Task: estimate the vdW-DF result for intermetallic VAg (space group #129) (remark: doubtful).
Answer: average Fermi velocity 3.369 10⁵ m/s

Task: estimate the MS-B86bl result for B2 TiIr (remark: doubtful).
Answer: average Fermi velocity 3.018 10⁵ m/s

Q: What does HISS give for intermetallic HfAu2In (space group #225) (remark: doubtful)?
A: The average Fermi velocity is 10.32 10⁵ m/s.

Q: What does LDA give for InGa2Sn (space group Fm-3m)?
A: The average Fermi velocity is 13.27 10⁵ m/s.

Q: What does LAK give for intermetallic BaYAu2 (space group #123)?
A: The average Fermi velocity is 4.555 10⁵ m/s.

Task: estimate the WC+SOC result for intermetallic LaPt2Sn (space group #166) (remark: doubtful).
Answer: average Fermi velocity 6.019 10⁵ m/s

Task: estimate the LDA result for CsCl-type FeSi (under biaxial strain of +2% in the (001) plane) (remark: doubtful).
Answer: average Fermi velocity 1.737 10⁵ m/s

Task: estimate the LDA+SOC result for intermetallic SrLaIr (space group #156) (remark: doubtful).
Answer: average Fermi velocity 3.292 10⁵ m/s

Task: estimate the MS-PBEl result for intermetallic Zr2MgAl (space group #65) (in the unit cell of Zr2ZnAl) (remark: doubtful).
Answer: average Fermi velocity 3.170 10⁵ m/s

Task: estimate the r2SCAN result for intermetallic RuAgZn2 (space group #123) (in the unit cell of RuCuZn2) (remark: doubtful).
Answer: average Fermi velocity 5.747 10⁵ m/s

Q: What does PBEsol give for SrZrPd2 (space group P4/mmm) (-1.5% biaxial strain in the (001) plane, other dimensions held) (remark: doubtful)?
A: The average Fermi velocity is 4.109 10⁵ m/s.

Task: estimate the r2SCAN result for intermetallic PdAuSn (space group #107) (in the unit cell of AgAuSn) (remark: doubtful).
Answer: average Fermi velocity 9.347 10⁵ m/s